Ag₃CuNi₂Sn₂ (space group P4̄m2, No. 115), +0.8% uniaxial strain along [100] / PBE / volume: 16.3 Å³/atom
BaCdBiF (space group P4/nmm, No. 129) / GW (G0W0@PBE) / theoretical smallest direct gap: 0.666 eV
Si₄GeC₃ (space group P4̄3m, No. 215), +2% biaxial strain in the (001) plane / PBEsol / energy relative to the unstrained cell: 8.362 meV/atom / mean in-plane stress, positive in tension: 5.543 GPa
ordered W₀.₅Mo₀.₅Se₂ (space group P6̄m2, No. 187) / PBE+D3(BJ) / density: 8.320 g/cm³ / mean distance to the nearest neighbour: 2.532 Å / lattice constant a: 3.280 Å / lattice constant c: 12.76 Å / mean distance from the W site to its 6 nearest neighbours: 2.536 Å